Simulation summary

Formula	Space group	Functional	Result
Mg2ZnBN3	R3m, No. 160	r2SCAN+rVV10 with independent particles and HSE06's gap, where absorption reaches 1 per μm	absorption onset (α = 1 μm⁻¹) 2.15 eV
SbPS4	P-1	r2SCAN+D4	volume 24.5 Å^3/atom
ZrNb3C4	P-3m1	anisotropic Eliashberg theory in PBEsol	superconducting critical temperature Tc (anisotropic Migdal–Eliashberg) 15.9 K
BaYAu2Si2	P-3m1, No. 164	DFT-r2SCAN	volume 23.9 Å^3/atom
NiCd2	P4/mmm, No. 123	DFT-r2SCAN	density ρ 8.29 g/cc; energy above the lowest-energy combination of other phases 19 meV per atom; E_coh per atom 2.27 eV/atom; density of states at the Fermi level 0.49 per eV per atom
Hg2PdF4	Immm	rev-vdW-DF2	volume 18.3 Å^3/atom
LaNiIrAl5	Imm2, No. 44	DFT-r2SCAN	intrinsic (phonon-limited) resistivity along the easy transport direction at 300 K 13.09 micro-ohm cm; resistivity anisotropy ρ_max/ρ_min 1.80; phonon-limited resistivity at 77 K from the Ziman formula (r2SCAN) 2.53 micro-ohm cm; r2SCAN relative temperature coefficient of the electron-phonon resistivity, d(ln ρ)/dT, at 300 K 0.371 % per K; Drude relaxation time at 300 K (r2SCAN) 14.1 fs; plasma energy ħω_p (r2SCAN) 4.50 eV
LiCa2AsO	Ima2, No. 46	DFT-r2SCAN	ε∞ 6.61; frequency of the softest optical mode at the Brillouin-zone center -77 cm-1; max. Gamma-point phonon frequency (incl. LO/TO splitting) 476 cm-1